{"compound": "delafossite CuInO2", "space_group": "#166", "system": "Au atom occupying an In lattice site (Au_In), substituted fraction x = 1/7", "method": "LDA+U", "cell spin magnetic moment [Bohr magnetons]": 2, "highest spin magnetic moment among all atomic sites [Bohr magnetons]": 0.745}
{"compound": "double perovskite Ca2CoTeO6", "system": "neutral O vacancy (V_O) (site 3 of 3), simulation box of 40 atoms", "method": "PBEsol", "cell spin magnetic moment [Bohr magnetons]": 12, "highest spin magnetic moment among all atomic sites [Bohr magnetons]": 2.489}